{"compound": "Ba₂CaTi₃O₉", "space_group": "#164", "method": "r²SCAN+rVV10", "formation energy per atom [eV per atom]": -3.47}
{"compound": "CaTa2O6", "space_group": "P42/mnm", "method": "PBEsol", "formation energy per atom [eV per atom]": -3.03}
{"compound": "Sn₃GeSi₈", "space_group": "#8", "method": "PET-OMAD-S (machine-learned potential)", "formation energy per atom [eV per atom]": 0.11}
{"compound": "Hg₄PTe₂Br", "space_group": "#25", "method": "PBE", "formation energy per atom [eV per atom]": -0.15}